* 3C-silicon carbide, (C_Si–Hᵢ) defect complex, 3C polytype, charge 0, spin 1/2, about C3v symmetry, nucleus: Si with 4 C at 1.87 to 1.95 Å, 3.06 Å from the atom with the most spin, mean of 6 alike: hybrid DFT (HSE06) (remark: the isotropic part lacks core polarization) ²⁹Si isotropic hf coupling (Axx + Ayy + Azz)/3 -11.4 MHz, anisotropic ²⁹Si hyperfine constant b (A∥ = a + 2b) -1.90 MHz
* Ruddlesden-Popper Ca4Zr3O10, (001) film at -2% biaxial strain, space group P21/c, the ideal Ruddlesden-Popper cell's axes a ≤ b, single domain at 0 K and fixed strain: DFT-LDA (remark: not checked against measurements; the Ruddlesden-Popper cell can't hold tilts that may lower it) average static dielectric constant 32.2, static dielectric constant εs normal to the film plane 43.2, static k-value in the a direction 26.7, static relative permittivity along the b axis 26.7, static dielectric constant along c 43.1